crystal; space group; system; functional; remark; result
(0001) surface of α-quartz (SiO2) with 9.7 geminal silanol groups per nm²; -; "N atom (in C8H26N4Sn; bonded to H, 2 C and Sn; donating an H bond to O) of reacted Sn(NMe2)4 (turned into C8H26N4Sn (with H2 from the slab, on O)), θ = 0.70 nm⁻²"; PBEsol ΔSCF on r²SCAN+rVV10 geometries; "not checked against measurements; other products may be lower"; ΔE_B(N 1s) vs. gas-phase Sn[N(CH3)2]4 (N bonded to 2 C and Sn) 1.96 eV
beta-Si3N4; P63/m; pair made of H in an interstitial position and a B-for-Si substitution (H_i–B_Si), charge 0, atom: N with 1 H at 1.01 Å and 2 Si at 1.71 Å, 1.0 Å from the defect; HSE06 ΔSCF on r²SCAN geometries; such values missed their lab check; "N 1s BE shift referenced to the same crystallographic site in the pristine host -0.03 eV; N 1s XPS chemical shift vs. the mean of all nitrogen sites in the defect-free crystal -0.33 eV"
OH-terminated m-HfO2(-111) (terminal OH: 2.3 nm⁻², bridging OH: 2.3 nm⁻²); -; "N atom (in C4H13HfN2; bonded to 2 C and Hf, and to Hf of the surface) of the adsorbed product of the step O-Hf(NMe2)3* → O-HfH(NMe2)2* + MeN=CH2 (earlier: Hf(NMe2)4 binds at O-H and loses NMe2 as HNMe2), θ = 0.76 nm⁻²"; r²SCAN ΔSCF on r²SCAN+rVV10 geometries; "not checked against measurements; the product may have lower forms"; "N 1s XPS chemical shift vs. N bonded to 2 C and one Hf in gaseous tetrakis(dimethylamido)hafnium 0.15 eV; N 1s BE shift due to initial-state effects, relative to N with bonds to 2 C and Hf in Hf(NMe2)4 vapor 1.20 eV; part of the N 1s core-level shift arising from screening of the core hole, referenced to N bonded to 2 C and Hf in tetrakis(dimethylamino)hafnium vapor -1.05 eV"
p(2×1)-O/Mo(110) (0.5 ML, threefold hollow); -; "N atom (in C2H8NSi; bonded to 2 C and Si, and to Mo of the surface) of reacted SiH3(NMe2) (split into C2H8NSi (on Mo and O) and H (on Mo)), θ = 0.89 nm⁻²"; RPBE ΔSCF on r²SCAN+rVV10 geometries; "not checked against measurements; other products may be lower"; core-level N 1s binding-energy shift (relative to N bonded to 2 C and Si in gaseous SiH3(NMe2), after adding the adsorbate-free surface's work function) -0.13 eV